First-principles data

Compound & Symmetry & Case & Functional & Remark & Result \\
\hline
GaLuNY$_{2}$ & P4/mmm, no. 123 & - & GGA-PBEsol & - & mean atomic volume 20.1 A^3/atom \\
At$_{3}$Ca$_{5}$Sb$_{3}$Sr & Cm, no. 8 & pressure: 6 GPa & r²SCAN & - & cell parameter a 7.784 Å; lattice parameter b 13.48 Å; unit-cell edge length c 7.669 Å; D$_{calc}$ 5.628 g/cm^3; average nearest-neighbour interatomic distance 3.062 Å; average of the 6 shortest interatomic distances from the Sb site 3.012 Å \\
AuCoNi & I4mm, no. 107 & - & PET-OMat-S (machine-learned potential) & - & wavenumber of the lowest-lying optical phonon at the Brillouin zone centre (negative if imaginary) 104.8 1/cm \\
NbRu$_{3}$ & I4/mmm, no. 139 & - & MS-B86bl & - & density of states within about 0.2 eV of the Fermi energy 1.029 states/eV per atom; mean carrier speed at the Fermi energy 4.586 10⁵ m/s \\
BPd$_{2}$ & Pnnm, no. 58 & - & HSE06 & without LO-TO splitting & highest optical phonon frequency at Γ 573 1/cm \\
Al$_{3}$C$_{3}$TaZr$_{5}$ & Cm, no. 8 & - & PET-MAD-S 1.6 (machine-learned potential) & - & enthalpy of formation -0.73 eV/atom \\
CrAlH6 & R-3 & - & HSE06 & without LO-TO splitting & highest optical phonon frequency at Γ 2040 1/cm \\
Hf$_{3}$P$_{4}$Rh$_{4}$Ti & P$\bar{4}$3m, no. 215 & - & GGA-PBEsol & - & elastic modulus C$_{44}$ 78.31 GPa; Hill-averaged Poisson ratio 0.350; longitudinal wave velocity of the polycrystalline aggregate 5.318 km s⁻¹; polycrystalline transverse sound velocity 2.557 km s⁻¹; θ$_{D}$ from the mean sound velocity 335.1 K \\
BaLa$_{4}$Mg$_{2}$O$_{10}$Sr & I422, no. 97 & - & r²SCAN & doubtful & m$_{h}$* (harmonic average over directions) 1.084 m₀ \\
Cu$_{2}$Mo & Fd$\bar{3}$m, no. 227 & - & r²SCAN & - & electron-phonon mass enhancement parameter λ 0.476; electronic mean free path ℓ at 300 K 3.354 nm \\
AgAl$_{5}$ & C2/m, no. 12 & - & HSE06 & - & enthalpy of formation 0.02 eV/atom \\
IrGe2 & I4/mcm & - & HISS+SOC & - & density of states within about 0.2 eV of the Fermi energy 0.240 states/eV per atom; energy relative to the Fm$\bar{3}$m phase 87.31 meV per atom \\